| crystal | system | theory | remark | NQCC C_Q for ¹⁷O [MHz] | EFG asymmetry parameter η |
|---|---|---|---|---|---|
| InGaZnO$_{4}$ (amorphous) | O atom (bonded to 2 Ga and 1 Zn; 2.51 Å from the defect) at an O vacancy holding two H (charge 0; as two H on metals; the missing O was bonded to 3 In and 1 Ga; nearest metals Ga at 1.7 Å, In at 2.1 Å, In at 2.3 Å, In at 2.6 Å and Zn at 3.4 Å) | DFT (r2SCAN) | such values missed their lab check; a learned potential made the glass | 5.36 | 0.55 |